First-principles data

[r²SCAN] BeZnGe2As4 in I-42m: magnetic moment per atom = 0.00 μB/atom
[perturbation theory (r2SCAN)] NaMgAs in P4/nmm, temperature: 900, bands: hse06, carriers: holes, doping: 19: high-frequency dielectric constant ε_∞ used in the AMSET calculation = 6.6